r²SCAN molecular dynamics predicts that the recoil ejection of H from the surface of Ge(100)-(2×1) with OH- and H-capped dimer ends, the OH ends all on one side of the row (H coordinated to 1 Ge of the surface and sitting 0.66 Å below the top atom, one run after a 3.303 eV kick straight out along the normal, lateral cell area 1.28 nm², 0 K) has a backward pull on the H atom 2.27 fs into the trajectory of 2.66 eV/Å, a backward pull on the H atom 5.27 fs into the trajectory of 2.16 eV/Å, a backward pull on the H atom 9.77 fs into the trajectory of 0.70 eV/Å and a backward pull on the H atom 16.11 fs into the trajectory of 0.29 eV/Å.